Calculated properties

Task: estimate the a mean-field microkinetic model on r²SCAN+rVV10//rev-vdW-DF2 (worse than guessing on published processes) result for thermal ALD of Rh on Rh(111) using RhCl3 and N2H4 (doses: 10 Pa for 2 s then 100 Pa for 10 s, with 5 s purges) (remark: this model missed its lab check; the slab's lower magnetic state isn't used; no growth of Rh; that may be false, as this functional puts deposition too far uphill).
Answer: net Rh growth per cycle (100 °C) 0.00 atoms/nm²